Computed values

| formula | system | theory | d(Si–Si) at the TS (bond formed) [Å] | R(Cl-Si) in the transition-state geometry, new bond [Å] | TS bond length of the Si–Cl bond that is cleaved [Å] | lower bound on the imaginary frequency of the transition state [1/cm] |
|---|---|---|---|---|---|---|
| otherwise hydrogen-terminated Si(111) surface | reaction SiH2Cl2(g) → SiH2Cl* + Cl* (dissociative adsorption) at two neighbouring top atoms (bare Si and bare Si), 1.15 nm² supercell | r2SCAN+rVV10 | 3.12 | 2.40 | 2.18 | 59 |